First-principles data

An O atom (bonded to 1 Ga and 2 Zn; 3.00 Å from the defect) at an O vacancy holding one H (charge +1; as H on metal; the missing O was bonded to 1 In, 1 Ga and 2 Zn; nearest metals Zn at 2.1 Å, Ga at 2.1 Å, In at 2.1 Å, Zn at 2.3 Å and Zn at 3.3 Å) in InGaZnO$_{4}$ with an amorphous structure was studied in r²SCAN (remark: such values missed their lab check; a learned potential made the glass; the sign means little, as η is near 1), where its quadrupole coupling C_Q of ¹⁷O equals -3.47 MHz and its field-gradient asymmetry η equals 0.92.